crystal, space group, case, method, remark, ¹⁷O hyperfine coupling (A_xx + A_yy + A_zz)/3 [MHz], ¹⁷O anisotropic HFCC A_aniso (A∥ = A_iso + 2A_aniso) [MHz], eQV_zz/h at the ¹⁷O nucleus [MHz], integrated spin magnetization in the atom's Voronoi volume [electrons]
monoclinic ZrO2, "P21/c, #14", "silicon–nitrogen complex (SiZr–NO), charge 0, spin 1/2, on the O site with 4 Zr at a mean 2.21 Å, about C1 symmetry, nucleus: O with 1 Si at 1.65 Å and 2 Zr at 2.09 to 2.19 Å, 2.66 Å from the atom with the most spin", PBEsol on HSE06 geometries, this charge is never the stable one, -4.92, -4.02, -2.18, 0.024